We ran a calculation of effective masses (r²SCAN on HSE06+D3's structure, without spin-orbit coupling) on beta-TeO2 in Pbca and found that its energy separation between the highest and second-highest valence bands at the VBM k-point is 0.30 eV. When Ag3Au2In in P-3m1 is calculated with r2SCAN, the √⟨v_F²⟩ is 13.49 10⁵ m/s, the plasma frequency along the a axis is 8.57 eV, the ω$_p$,b is 8.57 eV and the plasma frequency ω$_p$ along c is 7.91 eV. We ran r2SCAN on KBiP2S6 in R3 and found that its ρ$_{calc}$ is 2.98 g/cm³ and its cohesion energy is 3.34 eV/atom. We ran r2SCAN on TaCo$_3$ in P6$_3$/mmc and found that its energy above the convex hull of competing phases is 25 meV/atom and its total density of states (TDOS) at E$_F$ is 0.60 per eV per atom. When Ca$_3$Mg$_6$Sn$_2$Si$_3$ in P6$_3$/m (start: r²SCAN) is calculated with GW (G0W0 from r²SCAN), the calculated bandgap is 0.54 eV. We ran r²SCAN+U on WMo2O6 in P321 and found that its calculated smallest direct gap is 1.61 eV. We ran r2SCAN on HgCdO2 in R-3m and found that its electronic contribution to the dielectric constant from r2SCAN is 4.94. We ran G0W0 from r²SCAN on GaB$_2$ in P6/mmm and found that its G0W0 electron lifetime at 2 eV is 17.7 fs, its inelastic mean free path of electrons at 2 eV from one-shot GW is 27.6 nm, its inelastic mean free path of electrons at 5 eV from one-shot GW is 5.1 nm, its hot-hole lifetime at 2 eV (G0W0) is 18.5 fs and its hole IMFP at 2 eV (G0W0) is 24.6 nm.